First-principles data

Th$_4$Cr$_2$Co$_2$Si$_6$CSe$_2$ [I4/mmm]
functional: r2SCAN
mass density: 8.02 g cm⁻³
energy above the convex hull of competing phases: 35 meV per atom
cohesive energy (E$_{coh}$): 5.62 eV atom⁻¹
D(E$_F$): 0.34 per eV per atom

Hf4Ir2In5 [P2/m]
functional: r2SCAN
mass density: 12.07 g cm⁻³
energy above the convex hull of competing phases: 29 meV per atom
cohesive energy (E$_{coh}$): 5.24 eV atom⁻¹
D(E$_F$): 0.35 per eV per atom

Sc$_5$Ti$_6$B$_{10}$C$_6$ [P$\bar{3}$m1]
functional: r2SCAN+rVV10
mass density: 4.24 g cm⁻³
energy above the convex hull of competing phases: 35 meV per atom
cohesive energy (E$_{coh}$): 6.85 eV atom⁻¹
D(E$_F$): 0.27 per eV per atom

GaAl$_3$P$_4$ [P$\bar{4}$3m]
functional: r2SCAN
mass density: 2.78 g cm⁻³
energy above the convex hull of competing phases: 3 meV per atom
cohesive energy (E$_{coh}$): 4.08 eV atom⁻¹

SrLaScSiO$_6$ [F$\bar{4}$3m]
functional: r2SCAN
mass density: 5.74 g cm⁻³
energy above the convex hull of competing phases: 85 meV per atom
cohesive energy (E$_{coh}$): 6.64 eV atom⁻¹

Sc$_3$N$_2$ [P$\bar{3}$m1]
functional: rev-vdW-DF2
mass density: 3.87 g cm⁻³
energy above the convex hull of competing phases: 5 meV per atom
D(E$_F$): 0.32 per eV per atom

Pt$_3$Ge$_2$ [Cmcm]
functional: r2SCAN
mass density: 14.99 g cm⁻³
energy above the convex hull of competing phases: 10 meV per atom
cohesive energy (E$_{coh}$): 5.40 eV atom⁻¹
D(E$_F$): 0.36 per eV per atom

La$_5$P$_4$Br [I4/m]
functional: r2SCAN+rVV10
mass density: 5.39 g cm⁻³
energy above the convex hull of competing phases: 9 meV per atom
cohesive energy (E$_{coh}$): 5.55 eV atom⁻¹
D(E$_F$): 0.33 per eV per atom